Simulation summary

| Crystal | Symmetry | Case | Method | Remark | Result | experimental value |
|---|---|---|---|---|---|---|
| rhombohedral ordered Na₀.₅Li₀.₅NbO₃ | R3 | - | GGA-PBEsol | - | orientationally averaged effective hole mass (harmonic average) 2.671 m₀ | - |
| monoclinic GeO₂ | C2/c | - | PBEsol+D3 | doubtful | orientationally averaged effective hole mass (harmonic average) 4.180 m₀ | - |
| orthorhombic ordered W₀.₂₅Mo₀.₇₅S₂ | Imm2 | - | r²SCAN+rVV10 | - | orientationally averaged effective hole mass (harmonic average) 0.663 m₀ | - |
| tetragonal Ba₃HfSn₂O₉ | P4/mmm | - | SCAN | doubtful | orientationally averaged effective hole mass (harmonic average) 1.499 m₀ | - |
| monoclinic La₄O₃S₃ | P2/m | - | GGA-PBEsol | - | orientationally averaged effective hole mass (harmonic average) 0.611 m₀ | - |
| orthorhombic Ga₂AsCl | Pmn2₁ | - | WC | - | orientationally averaged effective hole mass (harmonic average) 0.623 m₀ | - |
| monoclinic ordered WSe₁.₅Te₀.₅ | C2/m | - | rVV10 | doubtful | orientationally averaged effective hole mass (harmonic average) 1.032 m₀ | - |
| tetragonal ordered PbHf₀.₅Zr₀.₅O₃ | P4/mmm | - | mBJ | doubtful | orientationally averaged effective hole mass (harmonic average) 0.611 m₀ | - |
| rhombohedral CdB₂ZrO₆ | R3̄ | -1% biaxial strain parallel to (0001) | rVV10 | - | orientationally averaged effective hole mass (harmonic average) 1.221 m₀ | - |
| InPS3 | Immm | - | rev-vdW-DF2 | - | orientationally averaged effective hole mass (harmonic average) 0.944 m₀ | - |
| Hf2ZrTiS8 | P-42m | - | DFT-LDA | doubtful | orientationally averaged effective hole mass (harmonic average) 0.719 m₀ | - |
| trigonal BAlPSb | P3m1 | - | optB86b-vdW | - | orientationally averaged effective hole mass (harmonic average) 0.267 m₀ | - |
| monoclinic InS | C2/m | - | PBE+D3(BJ) | - | orientationally averaged effective hole mass (harmonic average) 0.311 m₀ | - |
| orthorhombic Li₂Sr₂CTe | Pmn2₁ | - | GGA-PBEsol | - | orientationally averaged effective hole mass (harmonic average) 0.450 m₀ | - |
| orthorhombic ordered Cd₀.₈Hg₀.₂S | Imm2 | +1% biaxial strain parallel to (001) | r²SCAN+rVV10 | - | orientationally averaged effective hole mass (harmonic average) 0.291 m₀; E_strained − E_unstrained 0.635 meV per atom; average in-plane stress (σ_xx + σ_yy)/2 (tensile > 0) 0.400 GPa | - |
| trigonal PbSiN₂ | P3m1 | +1% biaxial strain parallel to (0001) | r²SCAN+rVV10 | - | orientationally averaged effective hole mass (harmonic average) 0.480 m₀; E_strained − E_unstrained 3.348 meV per atom; average in-plane stress (σ_xx + σ_yy)/2 (tensile > 0) 3.459 GPa | - |
| β-SiC | - | under uniaxial strain of -1% in the [001] direction | PBE+D3(BJ) | - | orientationally averaged effective hole mass (harmonic average) 0.494 m₀; E_strained − E_unstrained 1.161 meV per atom; uniaxial stress (tension positive) -3.154 GPa | unstrained SiC (3C, F-43m): hole mass = 0.45 m_e |
| SnPtS4 | P3m1 | - | GGA-PBE | - | orientationally averaged effective hole mass (harmonic average) 1.096 m₀ | - |
| beta-Sn3N4 | P63/m | - | r²SCAN | doubtful: the gap is so narrow that the bands may be inverted | orientationally averaged effective hole mass (harmonic average) 2.644 m₀ | - |
| MgCdZnO3 | P3m1 | -1% biaxial strain in the (11-20) plane | r²SCAN | doubtful | orientationally averaged effective hole mass (harmonic average) 1.106 m₀ | - |
| tetragonal InLaNb₂O₇ | I4̄m2 | - | r²SCAN | - | orientationally averaged effective hole mass (harmonic average) 1.618 m₀ | - |
| trigonal Al₂YSc₃O₉ | P3m1 | - | r²SCAN | - | orientationally averaged effective hole mass (harmonic average) 2.917 m₀ | - |
| delafossite ScCuO₂ | R3̄m | under +2.25% shear between [112̄0] and [11̄00] | PBEsol+D3(BJ)-ATM | doubtful | orientationally averaged effective hole mass (harmonic average) 0.843 m₀ | - |
| orthorhombic ordered Cd₀.₈Hg₀.₂Te | Imm2 | - | GGA-PBEsol | - | orientationally averaged effective hole mass (harmonic average) 0.081 m₀; isotropic shear modulus μ (Hill approximation) 14.14 GPa; Young's modulus (Voigt–Reuss–Hill average) 38.10 GPa | - |
| PtAs2 | C2/c | - | DFT-LDA | doubtful | orientationally averaged effective hole mass (harmonic average) 0.925 m₀ | - |
| orthorhombic InGaAlP₃ | Imm2 | under biaxial strain of +3% in the (001) plane, other dimensions fixed | r²SCAN | - | orientationally averaged effective hole mass (harmonic average) 0.252 m₀ | - |
| orthorhombic ordered W₀.₇₅Mo₀.₂₅Se₂ | Imm2 | under biaxial strain of -2.25% in the (010) plane, other dimensions fixed | GGA-PBE | doubtful | orientationally averaged effective hole mass (harmonic average) 0.933 m₀ | - |
| rhombohedral YGa₃O₆ | R3 | - | GGA-PBE | doubtful | orientationally averaged effective hole mass (harmonic average) 2.873 m₀ | - |
| rhombohedral ordered Mg₀.₅Cd₀.₅Se | R3m | external pressure of 4.5 GPa | GLLB-SC | - | orientationally averaged effective hole mass (harmonic average) 0.415 m₀ | - |
| rhombohedral GaAl₂B₂N₅ | R3m | - | revPBE | - | orientationally averaged effective hole mass (harmonic average) 0.692 m₀ | - |
| orthorhombic Na₅LiS₆ | Amm2 | +0.8% biaxial strain parallel to (010) | GGA-PBEsol | - | orientationally averaged effective hole mass (harmonic average) 0.939 m₀; E_strained − E_unstrained 0.372 meV per atom; average in-plane stress (σ_xx + σ_yy)/2 (tensile > 0) 0.504 GPa | - |
| orthorhombic ordered Ca₀.₅Sr₀.₅HfO₃ | Pmm2 | - | r²SCAN | doubtful | orientationally averaged effective hole mass (harmonic average) 1.900 m₀ | - |